{"compound": "Ca2HfO4", "space_group": "Pmc21", "system": "compare: mixture", "method": "RPBE against the same mixture relaxed again", "energy above the competing-phase mixture (RPBE) [meV per atom]": 28}
{"compound": "C3Hf4K2O6Zr2", "space_group": "C2/m", "system": "compare: mixture", "method": "RPBE against the same mixture relaxed again", "energy above the competing-phase mixture (RPBE) [meV per atom]": 36}
{"compound": "Ba3Cu4Si2", "space_group": "Cmmm", "system": "compare: mixture", "method": "RPBE against the same mixture relaxed again", "energy above the competing-phase mixture (RPBE) [meV per atom]": 60}
{"compound": "Ag2La5Sb", "space_group": "I4/mcm", "system": "compare: mixture", "method": "RPBE against the same mixture relaxed again", "energy above the competing-phase mixture (RPBE) [meV per atom]": 33}
{"compound": "MnO4Pb2", "space_group": "P42/mbc", "system": "compare: mixture", "method": "RPBE against the same mixture relaxed again", "energy above the competing-phase mixture (RPBE) [meV per atom]": 70}
{"compound": "Ta20N19", "space_group": "R-3m", "system": "compare: mixture", "method": "RPBE against the same mixture relaxed again", "energy above the competing-phase mixture (RPBE) [meV per atom]": 56}
{"compound": "Y5Cu4Sb3", "space_group": "P-3m1", "system": "compare: mixture", "method": "RPBE against the same mixture relaxed again", "energy above the competing-phase mixture (RPBE) [meV per atom]": 40}
{"compound": "Au2Rh3Zr", "space_group": "P-3m1", "system": "compare: mixture", "method": "RPBE against the same mixture relaxed again", "energy above the competing-phase mixture (RPBE) [meV per atom]": 31}